Computed values

Al(CH₃)₃ adsorbed on a (101̄5) ruthenium surface already carrying 1.8 acetylacetonate groups per square nanometer, 1.69 nm² cell, acac: acetylacetonate
functional: optB88-vdW//rev-vdW-DF2
remark: the same calculation in rev-vdW-DF2 missed its lab check on clean surfaces
adsorption energy ΔE_ads (exothermic negative): -2.58 eV

HNMe2 adsorbed on bare anatase TiO2(001), coverage 0.78 per nm², intact
functional: ωB97M-V//r2SCAN+rVV10
remark: the real surface's reconstruction is left out; the surface is metastable, as it has a lower form; a bond of the surface opens
adsorbate binding energy Eb (more negative = stronger binding): -2.08 eV

adsorbed MoO₂Cl₂ on Mo(321) with preadsorbed Al at 5.4 atoms/nm², 1.11 nm² cell
functional: rev-vdW-DF2
remark: this method missed its lab check on clean surfaces; it may split as it lands
adsorption energy ΔE_ads (exothermic negative): -5.27 eV